Computed values

When VAsSiO in Pmma, #51 (lattice parameters set to CrAsSiO values) is calculated with PBEsol+DMFT, the computed band gap is 0.00 eV.
We ran HSE12 on Hf8Si in I4/mmm, #139 and found that its computed band gap is 0.00 eV.